Simulation summary

* cubic BaPtAs, after r2SCAN structural relaxation: r2SCAN + SOC + Boltzmann transport with a constant mean free path (remark: the same calculation in r2SCAN missed its lab check; without dispersion, so weakly bound layers or chains may lie too far apart; the mean Hall coefficient's sign depends on the scattering that is assumed) ordinary weak-field Hall coefficient at 295 K (negative if electron-like) 29.0 ×10⁻¹⁰ m³/C
* BaPd4B in Pnma, r2SCAN-optimized geometry with lattice parameters b < a < c: LAK + Boltzmann transport with a constant mean free path (remark: the same calculation in r2SCAN missed its lab check; the mean Hall coefficient's sign depends on the scattering that is assumed; so anisotropic that a polycrystal's value can lie far from the mean) ordinary weak-field Hall coefficient at 295 K (negative if electron-like) (field along a) 15.8 ×10⁻¹⁰ m³/C, ordinary weak-field Hall coefficient at 295 K (negative if electron-like) (field along b) -3.51 ×10⁻¹⁰ m³/C, ordinary weak-field Hall coefficient at 295 K (negative if electron-like) (field along c) -8.49 ×10⁻¹⁰ m³/C, ordinary weak-field Hall coefficient at 295 K (negative if electron-like) (averaged over directions) 1.26 ×10⁻¹⁰ m³/C
* Ba7Al13 in P-3m1, after r2SCAN structural relaxation: r2SCAN + Boltzmann transport with a constant mean free path (remark: this method missed its lab check; a component's sign depends on the scattering that is assumed; so anisotropic that a polycrystal's value can lie far from the mean) ordinary weak-field Hall coefficient at 295 K (negative if electron-like) (field along a) 8.56 ×10⁻¹⁰ m³/C, ordinary weak-field Hall coefficient at 295 K (negative if electron-like) (field along c) 1.70 ×10⁻¹⁰ m³/C, ordinary weak-field Hall coefficient at 295 K (negative if electron-like) (averaged over directions) 6.28 ×10⁻¹⁰ m³/C
* Y3Rh2Si3 in Cmcm, r2SCAN structure, axes a < b < c: r2SCAN + Boltzmann transport with a constant mean free path (remark: this method missed its lab check; the mean Hall coefficient's sign depends on the scattering that is assumed; the bands' parts of the mean Hall coefficient nearly cancel, so unequal scattering could change even its sign) ordinary weak-field Hall coefficient at 295 K (negative if electron-like) (field along a) -6.09 ×10⁻¹⁰ m³/C, ordinary weak-field Hall coefficient at 295 K (negative if electron-like) (field along b) -2.42 ×10⁻¹⁰ m³/C, ordinary weak-field Hall coefficient at 295 K (negative if electron-like) (field along c) 1.12 ×10⁻¹⁰ m³/C, ordinary weak-field Hall coefficient at 295 K (negative if electron-like) (averaged over directions) -2.46 ×10⁻¹⁰ m³/C